| compound | space group | case | method | remark | result |
|---|---|---|---|---|---|
| orthorhombic SrCa₃Ge₂ | Pmc2₁ | - | LAK | doubtful: it includes the strain energy of another functional's geometry | formation energy -0.58 eV atom⁻¹ |
| monoclinic W₇Mo₅ | C2/m | (100)-oriented surface, thickness t = 6.7 Å | DFT-PBEsol | - | surface energy γ 3.45 J/m2 |
| orthorhombic Sc₂Co₂Si | Immm | - | MACE-MPA-0 (machine-learned potential) | - | cell volume per atom 15.1 Å³/atom |
| B11 TiAu | P4/nmm | Fe substituting for Ti, 1 in 16 | r2SCAN+rVV10 | - | substitution energy 1.54 eV |
| rhombohedral La₂Sc | R32 | (10-10)-oriented surface, thickness t = 3.6 Å | HSE12s+SOC | doubtful: it includes the strain energy of another functional's geometry | surface energy γ 0.91 J/m2 |
| monoclinic Zn₂SeTe | Cm | - | DFT-r2SCAN | - | reciprocal of the direction-averaged inverse hole effective mass 0.257 m0 |
| rhombohedral InGa₅Sb₆ | R3 | - | AM05 | - | calculated gap between the highest occupied and lowest unoccupied levels 0.000 eV |
| rhombohedral HgZn₂S₂Se | R3m | - | DFT-HSE06 | - | calculated direct band gap 1.021 eV |
| CsCl-type ScZn | - | (110)-oriented surface, thickness t = 14.0 Å | SevenNet-l3i5 (machine-learned potential) | - | surface energy γ 0.85 J/m2 |
| rhombohedral Pt₂NiSi₄ | R-3m | (11-20)-oriented surface, thickness t = 3.8 Å | HISS | - | DOS within ~0.2 eV of E_F 0.235 states/eV per atom |
| orthorhombic Rb₂PdSe₂ | Immm | - | DFT (LDA) | doubtful: it includes the strain energy of another functional's geometry | formation energy -0.97 eV atom⁻¹ |
| TaNi₂Al | - | thin (110)-oriented layer, ~13 Å thick, outermost Ni replaced by Fe | DFT-PBEsol | - | work function φ 4.53 eV |
| kesterite-type Cu₂ZnSnS₄ | - | tin-site rhodium (RhSn), 1-in-4 replacement | DFT-PBEsol | - | substitution energy 1.22 eV |
| BaGa₃Al | - | thin (100)-oriented layer, ~11 Å thick, outermost Al replaced by In | DFT-PBEsol | - | work function φ 3.62 eV |
| A15 Mo₃Al | - | aluminum-site scandium (ScAl), 1-in-8 replacement | DFT (LDA) | doubtful: it includes the strain energy of another functional's geometry | substitution energy 1.65 eV |
| Sr2TaNO3 | Cmcm | P substituting for N, 25% P | DFT-HSE06 | - | unit-cell edge length a 12.24 angstrom; unit-cell parameter b 6.050 angstrom; unit cell dimension c 5.969 angstrom; doped-site bond distance d_avg, averaged over the 2 nearest neighbours 2.370 angstrom; ΔV/V (per-atom volumes) 7.160 % |